Computed values

PBE predicts that FeCoPtNi [Pmmm] has an electronic density of states near the Fermi level (within about 0.2 eV) of 0.680 states/eV per atom, a degree of spin polarisation around EF of -41.10 % and a maximum spin magnetic moment on a single atom of 2.832 μ_B.

optB88-vdW predicts that CaBe2Ge2-type Ir2LaSi2 (-1% [001] uniaxial strain) (remark: doubtful) has an electronic density of states near the Fermi level (within about 0.2 eV) of 0.573 states/eV per atom.

r2SCAN predicts that Ta3Nb2C5 [C2/m] (+2% uniaxial strain along [010]) has an electronic density of states near the Fermi level (within about 0.2 eV) of 0.321 states/eV per atom, an E(ε) − E(0) of 6.970 meV/atom and a tension-positive uniaxial stress of 9.799 GPa.

LDA gives C3HfZr2 [P-3m1] (cell parameters taken from HfTa2C3) an electronic density of states near the Fermi level (within about 0.2 eV) of 0.140 states/eV per atom.

r2SCAN gives CN3Nb2V2 [Imm2] (-1.5% [001] uniaxial strain) an electronic density of states near the Fermi level (within about 0.2 eV) of 0.490 states/eV per atom, an E(ε) − E(0) of 3.239 meV/atom and a tension-positive uniaxial stress of -6.930 GPa.

PBEsol gives GeSc2SiV2 [P4mm] (+1% [100] uniaxial strain) an electronic density of states near the Fermi level (within about 0.2 eV) of 0.976 states/eV per atom, a degree of spin polarisation around EF of 2.18 % and a maximum spin magnetic moment on a single atom of 0.165 μ_B.

LDA gives ordered Ta0.2Nb0.8N [Amm2] (biaxial ε∥ = -0.8%, (001) plane) an electronic density of states near the Fermi level (within about 0.2 eV) of 0.116 states/eV per atom.

PBE predicts that NbOS [Cmmm] (cell parameters taken from NbOSe) has an electronic density of states near the Fermi level (within about 0.2 eV) of 0.580 states/eV per atom.